DFT results

## Si dangling bond (backed by three C) with added SH near the interface of SiO2 on the polar faces of 4H-SiC, 0.8 Å deep in 4H-SiC, interface 1, Si-face (0001) 4H-SiC/SiO₂
HSE06 results
remark: one site in one model; shallow levels aren't counted; a lower structure may be missing; the passivant also bonds to other atoms
favored charge state with the Fermi energy at the 4H-SiC VBM: 1 e
lowest-formation-energy charge state at the 4H-SiC conduction band minimum: 0.00 e